Simulation summary

HSE06 predicts that Ga substituting for Al (9-fold site) in PdAl5 [I4/mcm] (1 in 40) has a substitution energy of 0.04 eV.

r2SCAN gives Au substituting for Pt in RuPtAl2 [P4/mmm] (1 in 8) a substitution energy of 1.82 eV.

r2SCAN gives As substituting for Se in Cu2HgSiSe2Te2 [C2] (1 in 8) a substitution energy of 0.86 eV.

SevenNet-l3i5 (machine-learned potential) predicts that the point defect Cl$_{O}$ in antiperovskite Sr$_3$GeO [Pnma, No. 62] (1 of 8 replaced) has a substitution energy of 2.28 eV.

r2SCAN predicts that the point defect Ta$_{Hf}$ (site 2 of 2) in Hf$_2$ZrVN$_4$ [R3m, No. 160] (1 of 8 replaced) (remark: doubtful: it includes the strain energy of another functional's geometry) has a substitution energy of 1.41 eV.

r2SCAN gives H substituting for O (1-fold site) in tetragonal PbTiO3 [P4mm] (1 in 18) a substitution energy of 4.78 eV.

BEEF-vdW predicts that the point defect Cu$_{Pd}$ in YPdZnGe$_2$ [I-4m2, No. 119] (1 of 5 replaced) (remark: doubtful: it includes the strain energy of another functional's geometry) has a substitution energy of 0.98 eV.

PET-OMAD-S (machine-learned potential) gives the point defect I$_{Se}$ (site 4 of 7) in Hf$_3$Ta$_2$S$_3$Se$_7$ [P3m1, No. 156] (1 of 21 replaced) (remark: doubtful: it includes the strain energy of another functional's geometry) a substitution energy of 0.39 eV.

HSE06 predicts that the point defect Ni$_{Ge}$ in Hf$_5$Ge$_3$ [P6$_3$/mcm, No. 193] (1 of 12 replaced) (remark: doubtful) has a substitution energy of 1.51 eV.

HSE06 predicts that Si substituting for N (next to 3 Ga and 1 In) in InGa3N3As [Cm] (1 in 12) (remark: doubtful: it includes the strain energy of another functional's geometry) has a substitution energy of 1.47 eV.

r2SCAN predicts that Nb substituting for Mo (next to 8 Mo and 4 Ni) in Mo6PtNi [P4/mmm] (1 in 24) has a substitution energy of -0.03 eV.

PBEsol gives the point defect Mg$_{In}$ (site 3 of 3) in In$_3$Ga$_5$P$_2$As$_6$ [P1, No. 1] (1 of 6 replaced) (remark: doubtful) a substitution energy of -0.04 eV.